DFT results

Calculations on monoclinic CsSbBr4 [P21/c] with r2SCAN+rVV10 yield an average net Bader charge per Cs atom of 0.86 e, an average net Bader charge per Sb atom of 1.40 e and an average net Bader charge per Br atom of -0.57 e.

Calculations on tetragonal Ce2BiON [I-4m2] with r2SCAN yield a magnetization M of 0.00 μ_B/atom.

Calculations on FeTi2O5 [Cmcm] with r2SCAN+U yield an electric field gradient (EFG) Vzz at iron nuclei of 18.5 ×10²¹ V/m², an asymmetry parameter η of the Fe EFG tensor of 0.20, an electric field gradient (EFG) Vzz at titanium nuclei of 1.23 ×10²¹ V/m², an asymmetry parameter η of the Ti EFG tensor of 0.71, a magnitude of the Ti quadrupole coupling constant of 7.33 MHz and a highest Ti NQR frequency of 1.49 MHz.

With r2SCAN+rVV10 shifted to the HSE06 gap, we obtain for triclinic C9H12BIO5 [P-1] a static refractive index n(0) of 1.75, an ε_inf of 3.06, a n(589 nm) of 1.79, a zero-frequency electronic birefringence Δn(0) of 0.313, a refractive-index anisotropy at 589 nm of 0.356 and an Abbe number Vd of 25.